Simulation summary

## indium telluride InTe in No. 140, Y_In defect (4-fold site), 1 in 16
TM results
remark: doubtful: it includes the strain energy of another functional's geometry
substitutional energy: -2.06 eV

## Cu3Sn intermetallic in No. 194, (0001) surface, 8.5 Å film
DFT-LDA results
remark: doubtful
work function φ: 4.88 eV

## Ga4InNAs4 in No. 8, neutral Ga_As defect (site 2 of 4), 30-atom cell
HISS results
calculated widest band gap in the vicinity of the Fermi level: 0.585 eV
calculated energy of the lowest unoccupied state relative to the highest occupied state: 0.585 eV

## Sc2PdAg in Fm-3m, neutral Ag vacancy, 32-atom cell
DFT (PBEsol) results
average DOS within approximately ±0.4 eV of the Fermi level: 0.873 states/eV per atom